Simulation summary

formula & system & method & minimum Si-Al internuclear distance [Å] & minimum Si-Sc internuclear distance [Å] & grain boundary expansion relative to the clean boundary, measured along the boundary normal [Å] \\
\hline
L12 Al3Sc Σ5 (210)[001] symmetric tilt boundary with Si replacing Al & solute coverage 0.89 atoms/nm² & r2SCAN & 2.53 & 2.82 & -0.04 \\